Compound; Case; Functional; Remark; ¹⁷O quadrupole coupling constant (C_Q) [MHz]; EFG tensor asymmetry
melt-quenched amorphous InGaZnO4 (quench rate 3 K/ps); O atom (bonded to 1 In, 1 Ga and 2 Zn at 1.83 to 2.31 Å), undefected host, quenched structure no. 7; r²SCAN; "such values missed their lab check; a learned potential made the glass"; 3.01; 0.34